Q: What does transition-state theory on ωB97M-V//r2SCAN+rVV10 give for the reaction HfCl4 → HfCl3* + Cl* at a full inhibitor layer of methanethiol (bound by MeSH + OH* → CH3S* + H2O; 3.3 per nm²), less one molecule per cell, on a-HfO2 (6.7 OH/nm²) (1.19 nm² cell, gas at 10 Pa) (remark: not checked against measurements; one patch of a glass that a learned potential made; the product can fall back, so it assumes a further step that takes 1 s; with estimated vibrations)?
A: The log10(r_net / s⁻¹) per site at 150 °C, competing reactions neglected is -0.4, the log10(r_net / s⁻¹) per site at 250 °C, competing reactions neglected is -0.2 and the log10(r_net / s⁻¹) per site at 350 °C, competing reactions neglected is -0.2.

Q: What does transition-state theory on optB88-vdW//r2SCAN+rVV10 give for the reaction Mo(cht)(CO)3 → C10H7MoO3* + H* (by C-H scission, on the surface's metal atoms; Mo(cht)(CO)3 = tricarbonyl(cycloheptatriene)molybdenum) at a full inhibitor layer of bis(dimethylamino)dimethylsilane (bound by SiMe2(NMe2)2 → SiC4H12N* + C2H6N*; 1.1 per nm²), less one molecule per cell, on clean TiN(100) surface (1.78 nm² cell, gas at 10 Pa) (remark: not checked against measurements; assumes that the H is carried off; with estimated vibrations)?
A: The log10(r_net / s⁻¹) per site at 150 °C, competing reactions neglected is -3.2, the log10(r_net / s⁻¹) per site at 250 °C, competing reactions neglected is -0.1 and the log10(r_net / s⁻¹) per site at 350 °C, competing reactions neglected is 1.5.

Task: estimate the transition-state theory on ωB97M-V//r2SCAN+rVV10 result for the reaction O-[C3H9Si]* + Cu(hfac)2 → O-Cu(hfac)* + [C3H9Si]hfac (Cu(hfac)2 = bis(hexafluoroacetylacetonato)copper) at a full inhibitor layer of (dimethylamino)trimethylsilane (bound by SiMe3(NMe2) + H* → SiC3H9* + C2H7N; 0.7 per nm²) on model SiOCH: methylated a-SiO2, 2.8 Si-CH3 nm⁻², 1.4 OH nm⁻² (1.45 nm² cell, gas at 10 Pa) (remark: not checked against measurements; an unconfirmed saddle; crowded by its periodic images; one patch of a glass that a learned potential made; the slab may have a lower form; with estimated vibrations).
Answer: log10(r_net / s⁻¹) per site at 150 °C, competing reactions neglected -13.6, log10(r_net / s⁻¹) per site at 250 °C, competing reactions neglected -11.4 and log10(r_net / s⁻¹) per site at 350 °C, competing reactions neglected -10.0

Q: What does transition-state theory on optB88-vdW//r2SCAN+rVV10 give for the reaction C2H5S* + H2O → C2H6S + OH* at a full inhibitor layer of diethyl sulfide (bound by Et2S → C2H5S* + C2H5*; 2.7 per nm²) on bare tungsten(110) (1.48 nm² cell, gas at 10 Pa) (remark: r2SCAN+rVV10 missed its lab check on layers' densities and losses; the reference surface relaxed to a lower form)?
A: The Arrhenius Ea of the reaction from the adsorbed state at 250 °C is 0.54 eV, the decadic logarithm of the rate coefficient in s⁻¹ for reaction out of the adsorbed state at 250 °C is 5.5, the log10 of the rate constant of the reverse reaction in s⁻¹ at 250 °C is 11.2, the EA (Arrhenius) for volatile product desorption at 250 °C is 1.42 eV, the log10(k_des/s⁻¹) of the gaseous product at 250 °C is 4.7 and the log10 of the reaction probability per surface collision at 250 °C is -13.8.

Q: What does transition-state theory on r2SCAN+rVV10 give for the reaction 2 PC8H18O3* → PC8H18O2* + PC8H17O3* + HO* at a full inhibitor layer of octylphosphonic acid (bound by OctPO3H2 → PC8H18O3* + ½ H2; 5.4 per nm²) on bare copper(111) (1.48 nm² cell) (remark: this method missed its lab check on layers' densities and losses; a lower path may exist; faster ways of decomposing weren't searched; other bonds change too; the product can fall back, so it assumes a further step that takes 1 s; the products may lie far above their lowest places; with estimated vibrations)?
A: The log10(r_net / s⁻¹) per site at 150 °C, competing reactions neglected is -23.4, the log10(r_net / s⁻¹) per site at 250 °C, competing reactions neglected is -18.9, the log10(r_net / s⁻¹) per site at 350 °C, competing reactions neglected is -15.9 and the log10(r_net / s⁻¹) per site at 450 °C, competing reactions neglected is -13.7.

Q: What does r2SCAN+rVV10 give for the reaction Ru(acac)2(CO)2 → Ru(acac)2(CO)* + CO* (Ru(acac)2(CO)2 = bis(acetylacetonato)dicarbonylruthenium) at a full inhibitor layer of butanethiol (bound by BuSH → C4H9S* + ½ H2; 5.7 per nm²), less one molecule per cell, on bare Ru(0001) (1.57 nm² cell) (remark: not checked against measurements; a higher saddle may lie on the way; from a constrained structure, not a true saddle; the inhibitors move aside, over an unknown barrier)?
A: The apparent activation energy relative to the separated reactants is 1.81 eV, the ΔE‡ (from the adsorbed state) is 2.58 eV and the shift of the transition-state energy by the inhibitor, inhibited less uninhibited surface, each at its best site is 5.63 eV.